AlLiK8P4 (C2/m) (+1.5% (010) biaxial strain, out-of-plane dimension fixed) was studied in SevenNet-l3i5 (machine-learned potential), where its energy relative to the unstrained structure equals 1.489 meV/atom and its avg. in-plane stress (+ = tension) equals 0.417 GPa.

Ti8C5 (R-3m) (under biaxial strain of -1.2% in the (0001) plane) was studied in PET-OMat-S (machine-learned potential), where its energy relative to the unstrained structure equals 4.468 meV/atom and its avg. in-plane stress (+ = tension) equals -4.896 GPa.

Within PET-OMAD-S (machine-learned potential), SiC (I-4m2) (under biaxial strain of -1% in the (001) plane) is found to have an energy relative to the unstrained structure of 0.468 meV/atom and an avg. in-plane stress (+ = tension) of -0.911 GPa.

Within r²SCAN, Hg2SSe (P3m1) (+1.2% biaxial strain in the (0001) plane) is found to have an energy relative to the unstrained structure of 1.993 meV/atom and an avg. in-plane stress (+ = tension) of 0.999 GPa.

body-centered cubic Sr (under biaxial strain of +0.8% in the (001) plane) was studied in PET-MAD-S 1.6 (machine-learned potential), where its energy relative to the unstrained structure equals 0.051 meV/atom and its avg. in-plane stress (+ = tension) equals 0.031 GPa.

NiFe4 (C2/m) (under biaxial strain of +3% in the (100) plane) was studied in PET-OMat-S (machine-learned potential), where its energy relative to the unstrained structure equals 9.377 meV/atom and its avg. in-plane stress (+ = tension) equals -1.709 GPa.

Within PET-OMAD-S (machine-learned potential), a 2D sheet of MoSSe (ε_biax = +1.2% in plane) is found to have an energy relative to the unstrained structure of 3.994 meV/atom and an average in-plane stress (tensile positive) of 1.780 N/m.

Within MACE-MPA-0 (machine-learned potential), Zn4CdMgO6 (P3m1) (uniaxial [1-100] strain of +1.5%, laterally clamped) is found to have an energy relative to the unstrained structure of 1.457 meV/atom and a uniaxial stress (+ tensile, − compressive) of 2.365 GPa.

BaSrTi2O6 (I4mm) (+3% uniaxial strain along [100]) was studied in PET-OMAD-S (machine-learned potential), where its energy relative to the unstrained structure equals 8.651 meV/atom and its uniaxial stress (+ tensile, − compressive) equals 7.497 GPa.

Within revPBE, rhombohedral GeTe (under biaxial strain of +0.75% in the (0001) plane) is found to have an energy relative to the unstrained structure of 1.014 meV/atom and an avg. in-plane stress (+ = tension) of 0.617 GPa.

Within r²SCAN, Na2TaNbO6 (Fm-3m) (+2% uniaxial strain along [110]) is found to have an energy relative to the unstrained structure of 3.604 meV/atom and a uniaxial stress (+ tensile, − compressive) of 4.903 GPa.

A sheet of GeSe (+2% biaxial strain in its plane) was studied in PBEsol, where its energy relative to the unstrained structure equals 5.875 meV/atom and its average in-plane stress (tensile positive) equals 1.245 N/m.

Within PET-OMAD-S+D3(BJ) (machine-learned potential), RbCs5Br6 (P2/m) (uniaxially strained by -2.4% along [100]) is found to have an energy relative to the unstrained structure of 1.948 meV/atom and a uniaxial stress (+ tensile, − compressive) of -0.758 GPa.

BiZrBaNaO6 (F-43m) (under biaxial strain of +0.5% in the (001) plane) was studied in PBEsol, where its energy relative to the unstrained structure equals 0.603 meV/atom and its avg. in-plane stress (+ = tension) equals 1.642 GPa.

Within MACE-MPA-0 (machine-learned potential), Co2NiCu (R3m) (+1.6% biaxial strain in the (10-10) plane) is found to have an energy relative to the unstrained structure of 5.569 meV/atom and an avg. in-plane stress (+ = tension) of 4.834 GPa.

In2Sc2YN5 (Cm) (under biaxial strain of +2% in the (001) plane) was studied in SevenNet-0 (machine-learned potential), where its energy relative to the unstrained structure equals 8.484 meV/atom and its avg. in-plane stress (+ = tension) equals 5.150 GPa.

Within r²SCAN, Sn2In2Au (C2/c) (uniaxial [001] strain of +3.6%, laterally clamped) (remark: doubtful) is found to have an energy relative to the unstrained structure of 6.870 meV/atom.

Bi3Sb (R3m) (+0.5% biaxial strain in the (0001) plane) was studied in PET-OMAD-S (machine-learned potential), where its energy relative to the unstrained structure equals 0.368 meV/atom and its avg. in-plane stress (+ = tension) equals 0.338 GPa.

Ga2InAs2Sb (P3m1) (uniaxially strained by +2.4% along [1-100]) was studied in PBE+D3(BJ), where its energy relative to the unstrained structure equals 3.507 meV/atom and its uniaxial stress (+ tensile, − compressive) equals 1.598 GPa.

Within GFN1-xTB (tight binding), fluorite-type CoSi2 (Fm-3m) (under biaxial strain of -1.5% in the (110) plane) is found to have an energy relative to the unstrained structure of 4.582 meV/atom and an avg. in-plane stress (+ = tension) of -3.903 GPa.

Co3Te4 (Fd-3m) (under biaxial strain of +2% in the (001) plane) was studied in SevenNet-l3i5 (machine-learned potential), where its energy relative to the unstrained structure equals 7.435 meV/atom and its avg. in-plane stress (+ = tension) equals 2.833 GPa.

AlGa3In2Sb6 (Pmm2) (under biaxial strain of +2.4% in the (100) plane) was studied in PET-MAD-S 1.6 (machine-learned potential), where its energy relative to the unstrained structure equals 10.23 meV/atom and its avg. in-plane stress (+ = tension) equals 2.156 GPa.

SnZn2GeO6 (R3) (+2.4% (0001) biaxial strain, out-of-plane dimension fixed) was studied in PET-OMat-S (machine-learned potential), where its energy relative to the unstrained structure equals 15.69 meV/atom and its avg. in-plane stress (+ = tension) equals 8.749 GPa.

B31 RhGe (uniaxially strained by +2.4% along [100]) was studied in PET-OMAD-S (machine-learned potential), where its energy relative to the unstrained structure equals 4.084 meV/atom and its uniaxial stress (+ tensile, − compressive) equals 3.729 GPa.